Simulation summary

formula & symmetry & theory & incompressibility [GPa] \\
\hline
YCuSe2 & P21/c & r²SCAN & 72 \\
Pd$_{7}$Ta & C2/m & r²SCAN & 201 \\
HfZr9In2 & P4/mmm & r²SCAN+rVV10 & 100 \\
CrMo$_{8}$ & I4/mmm & r²SCAN & 245 \\